compound & space group & method & remark & energy of mixing from CsH2N and KH2N in the Cm structure [meV/atom] \\
\hline
Cs₂KH₆N₃ & No. 8 & PBEsol & doubtful: the cell and its end members may not have kept one structure & 2.391 \\